Compound & Symmetry & System & Functional & Remark & Result \\
\hline
Hf2N2O & I4/mmm & neutral N self-interstitial, 25 atoms per supercell & r²SCAN+rVV10 & - & net magnetic moment of the simulation cell (spin only) 1 μB; max. atomic spin moment ms 0.441 μB \\
tetragonal PbTiO3 & P4mm & In substituting for Pb, 16.7% In & r²SCAN & - & net magnetic moment of the simulation cell (spin only) 0.998 μB; max. atomic spin moment ms 0.425 μB \\
ZnSiN2 (zinc silicon nitride) & R3m & Ga substituting for Si, 1 of 7 replaced & HSE06 & doubtful & net magnetic moment of the simulation cell (spin only) 0.000 μB; max. atomic spin moment ms 0.000 μB \\
indium gallium selenide (InGa3Se4) & P3m1 & Cd substituting for In, 1 of 4 replaced & r²SCAN+rVV10 & doubtful & net magnetic moment of the simulation cell (spin only) 0.001 μB; max. atomic spin moment ms 0.000 μB \\
barium strontium oxide (Ba2SrO3) & P-3m1 & neutral Cu interstitial defect, 24 atoms per supercell & HSE06 & doubtful & net magnetic moment of the simulation cell (spin only) 0.000 μB; max. atomic spin moment ms 0.000 μB \\
AlBN2 & P-4m2 & neutral missing N atom, -1.2% biaxial strain in the (001) plane, 64-atom supercell & r²SCAN & - & net magnetic moment of the simulation cell (spin only) 1 μB; max. atomic spin moment ms 0.152 μB \\
CoSb3 & Im-3 & neutral Sb vacancy, 32-atom cell & AM05 & doubtful: the moment doesn't fit the electron count, so bands are partly filled on this k-mesh & net magnetic moment of the simulation cell (spin only) 0.824 μB; max. atomic spin moment ms 0.308 μB \\
SnO2 (tin(IV) oxide) & - & P substituting for O in a sheet, P doping level: 12.5% & LAK & - & net magnetic moment of the simulation cell (spin only) 1 μB; max. atomic spin moment ms 0.325 μB \\
Mo3WSeTe7 & P3m1 & neutral missing Mo atom (site 1 of 3), 36 atoms per supercell & rVV10 & doubtful: the moment doesn't fit the electron count, so bands are partly filled on this k-mesh & net magnetic moment of the simulation cell (spin only) 0.532 μB; max. atomic spin moment ms 0.175 μB \\
indium gallium phosphide (In4GaP5) & Cm & Pb substituting for In (site 4 of 4), 1 of 12 replaced & r²SCAN+rVV10 & doubtful & net magnetic moment of the simulation cell (spin only) 0.475 μB; max. atomic spin moment ms 0.070 μB \\
gallium aluminum nitride (GaAlN2) & P3m1 & neutral missing Al atom, 36 atoms per supercell & LDA & - & net magnetic moment of the simulation cell (spin only) 3 μB; max. atomic spin moment ms 0.700 μB \\
Ta-Nb-Co compound TaNbCo4 & F-43m & Al substituting for Co, 1 of 16 replaced & PBE & doubtful & net magnetic moment of the simulation cell (spin only) 0.013 μB \\
rhombohedral perovskite AlBiO3 & - & Cd substituting for Al, 1 of 8 replaced & PBE & - & net magnetic moment of the simulation cell (spin only) 1 μB; max. atomic spin moment ms 0.204 μB \\
ZrHfSi2O8 & I-4m2 & Al substituting for Si (site 2 of 2), 1 of 6 replaced & PBEsol & doubtful & net magnetic moment of the simulation cell (spin only) 0.483 μB; max. atomic spin moment ms 0.030 μB \\
rutile titanium(IV) oxide & - & F substituting for O, 1 of 16 replaced & r²SCAN & doubtful & net magnetic moment of the simulation cell (spin only) 0.400 μB; max. atomic spin moment ms 0.054 μB \\
In4P2AsSb & R3m & neutral P vacancy (site 2 of 2), 32-atom cell & r²SCAN & doubtful & net magnetic moment of the simulation cell (spin only) 0.343 μB; max. atomic spin moment ms 0.040 μB \\
NbTa3N4O4 & Cm & Mo substituting for Ta (site 1 of 3), 1 of 12 replaced & r²SCAN+rVV10 & - & net magnetic moment of the simulation cell (spin only) 1 μB \\
Ga2In2Se3Te & P3m1 & Ge substituting for Ga (site 1 of 2), Ge doping level: 12.5% & LDA & doubtful & net magnetic moment of the simulation cell (spin only) 0.001 μB; max. atomic spin moment ms 0.000 μB \\
alpha-titanium nitride bromide & Pmmn & S substituting for Br, S doping level: 12.5% & revPBE & doubtful: the moment doesn't fit the electron count, so bands are partly filled on this k-mesh & net magnetic moment of the simulation cell (spin only) 0.554 μB; max. atomic spin moment ms 0.220 μB \\
Sc3PO7 & R3m & F substituting for O (4-fold site), F doping level: 14.3% & PBEsol & - & net magnetic moment of the simulation cell (spin only) 1 μB; max. atomic spin moment ms 0.149 μB \\
copper cobalt titanium oxide (CuCoTiO4) & Imma & neutral Co-on-Ti antisite defect, 28 atoms per supercell & PBEsol & - & net magnetic moment of the simulation cell (spin only) 0.999 μB; max. atomic spin moment ms 0.136 μB \\
Mg2CdZn3O6 & P3m1 & Ag substituting for Zn (site 1 of 3), 1 in 9 & PBE0 & doubtful & net magnetic moment of the simulation cell (spin only) 0.000 μB; max. atomic spin moment ms 0.063 μB \\
w-boron nitride & - & Zn substituting for B, 1 of 18 replaced & PBE+D3(BJ)+U & doubtful & net magnetic moment of the simulation cell (spin only) 0.437 μB; max. atomic spin moment ms 0.063 μB \\
Al2SeS & - & Cd substituting for Al (next to 1 Al and 3 S) in a sheet, Cd doping level: 12.5% & PBEsol & doubtful: the moment doesn't fit the electron count, so bands are partly filled on this k-mesh & net magnetic moment of the simulation cell (spin only) 0.875 μB; max. atomic spin moment ms 0.072 μB \\